Calculations on the random-alloy phase of CaRu0.25Sn0.75O3 [Pnma] with r2SCAN yield an energy of formation of -2.38 eV/atom.
With r²SCAN+U, we obtain for β-Ni2P2O7 an energy of formation of -2.09 eV/atom.
With r²SCAN+rVV10, we obtain for the random-alloy phase of Cd0.143Pb0.857Te [Fm-3m] an energy of formation of -0.47 eV/atom.
Calculations on the random-alloy phase of Nb3SiGa [P4/mbm] with r2SCAN yield an energy of formation of -0.60 eV/atom.
Calculations on Sc4SbTe3 [I4/mmm] with r²SCAN+rVV10 yield an energy of formation of -1.27 eV/atom.
Calculations on Sr4PtO6 [R-3c] with r2SCAN yield an energy of formation of -2.49 eV/atom.
Calculations on InSbP4O14 [Pna2_1] with r2SCAN yield an energy of formation of -2.17 eV/atom.
With r2SCAN, we obtain for the random-alloy phase of In0.222Al3.778C3 [R-3m] an energy of formation of -0.13 eV/atom.
Calculations on the random-alloy phase of BaSn0.2Zr0.8(PO4)2 [C2/m] with r2SCAN yield an energy of formation of -2.98 eV/atom.
Calculations on ZnSeO3·H2O [P2_1/c] with r²SCAN+rVV10 yield an energy of formation of -1.17 eV/atom. As measured, it has a formation enthalpy of -943.9 kJ/mol for ZnSeO3(H2O) (298 K, approximate, derived from dissolution enthalpy, acid solution calorimetry).
Calculations on Ti2Sr2Sb2OF2 [I4/mmm] with r2SCAN yield an energy of formation of -2.48 eV/atom.
Calculations on the random-alloy phase of Co0.5Mn0.5Pt3 [Pm-3m] with r2SCAN yield an energy of formation of -0.32 eV/atom.